Calculated properties

We ran RPBE on rescaled r2SCAN geometries on a free-standing 3.03 nm thick (111) film of IrAl (Pm-3m) (35 atomic layers, both faces Al-terminated, 300 K, current along [1-21]) (remark: not checked against measurements) and found that its conductance per unit width in the ballistic limit is 11.7 G₀/nm, its ballistic conductance per unit cross-sectional area is 0.296 ×10¹⁵ S/m², its ratio of ballistic conductance per cross-sectional area to that of the bulk is 0.906 and its ratio of electrical conductivity to that of the bulk for a common constant relaxation time is 0.742.

When the aqueous cleavage of the In-O bond of In(OH)2(H2O)-OSn(OH)3 (a cluster model of an oxide of In, Ga, Zn or Sn, such as IGZO or ITO) by water (3 further explicit waters, in pure water, hydrolysis) is calculated with r2SCAN-D4/SMD//B3LYP-D4 (remark: this method missed its lab check; the metal has fewer neighbors than in many solids, so may react far more easily than its film; the metal may hold too few waters; ωB97M-V's barriers on metals are below measured ones; forms with a further bridge, which can be much lower, were left out), the effective activation Gibbs energy at 25 °C (maximum rise above the lowest preceding minimum, reactants included) is 29.6 kJ/mol and the log10 k (Eyring, per bond, k in s⁻¹, 25 °C, pure water) is 7.6.

We ran r2SCAN on GaN (P63mc) (wurtzite structure, under a constant hydrostatic tension of 2 GPa, in tension along [2-1-10], other stresses relaxed, stress and strain counted from the hydrostatic state) and found that its volumetric strain at a tensile strain of 1% is 0.5 %, its volumetric strain at a tensile strain of 2.5% is 1.3 %, its volumetric strain at a tensile strain of 5% is 2.5 %, its volumetric strain at a tensile strain of 7.5% is 3.6 %, its volumetric strain at a tensile strain of 10% is 4.7 % and its volumetric strain at a tensile strain of 12.5% is 5.7 %.

When a $\mathrm{C_{Ge}}$ center in diamond-cubic germanium (Fd$\bar{3}$m, No. 227) (zero net charge) is calculated with r2SCAN, the carbon–germanium distance for the 4 closest germanium neighbors is 2.11 Å and the C–Ge stretching force constant for the 4 nearest Ge neighbors is 4.8 eV/Å².

We ran RPBE//r2SCAN+rVV10 on the reaction O-H* + Sn(NMe2)4 → O-Sn(NMe2)3* + HNMe2 (first ligand exchange) on hydroxylated rutile SnO2(110), with 4.7 terminal OH and 4.7 bridging OH per nm² (1.29 nm² cell) (remark: not checked against measurements; other bonds change too; sensitive to the slab's thickness) and found that its energy change on going from the separated reactants to the separated products is 0.03 eV, its reaction energy from separated reactants to adsorbed products, before desorption is 0.26 eV and its desorption energy E$_{des}$ (gaseous product) is -0.23 eV.

When a $\mathrm{Mo_{Si}}$ center in c-silicon (charge -1, spin 1/2, about D2d symmetry, nucleus: Si with 4 Si at 2.35 to 2.36 Å, 4.51 Å from the atom with the most spin, mean of 8 alike) is calculated with r2SCAN on HSE06 geometries, the site spin magnetisation (Voronoi-cell integration) is -0.001 electrons.

We ran r2SCAN on H at the Σ5 (310)[001] symmetric tilt grain boundary in bcc Mo (one solute atom per 0.78 nm²) (remark: this method missed its lab check) and found that its ΔE$_{seg}$ for the lowest-energy segregation site, bulk Mo interstitial reference (negative = attractive) is -0.77 eV.

When the reaction [C2H5O]* + MoO2Cl2 → Cl* + [C2H5O]MoO2Cl at a full inhibitor layer of ethanol (bound by EtOH + OH* → C2H5O* + H2O; 4.1 per nm²) on amorphous TiO2 with 4.1 OH per nm² (1.46 nm² cell, gas at 10 Pa) is calculated with transition-state theory on optB88-vdW//r2SCAN+rVV10 (remark: not checked against measurements; in the adsorbed product the ligand only bridges to the surface; no saddle was found; one patch of a glass that a learned potential made; the products lie above the transition state; with estimated vibrations), the log10 of the net rate per site in s⁻¹ at 250 °C, ignoring competing reactions is 4.1, the log10 of the net rate per site in s⁻¹ at 400 °C, ignoring competing reactions is 4.1 and the log10 of the net rate per site in s⁻¹ at 550 °C, ignoring competing reactions is 4.0.